Calculated properties

InCuTe2 (R3m), neutral Te_In center, supercell size: 28 atoms by DFT-PBEsol -> DOS near E_F (about ±0.4 eV) 0.267 states/eV per atom
Cd5PbS3Se3 (Cm), neutral Se_i center, pure-element reservoirs, 36-atom supercell by DFT-HSE06 -> E_form 1.13 eV
In3Zn4La2Mg (C222), Hg_In center (4-fold site), on 1 of 9 sublattice sites by DFT (LDA) (remark: doubtful: it includes the strain energy of another functional's geometry) -> substitution energy E_sub 0.11 eV
HoKS2 (R-3m), (11-20) facet, slab thickness = 4.0 Å by DFT-PBEsol (remark: not the ground state) -> highest spin magnetic moment among all atomic sites 3.811 μB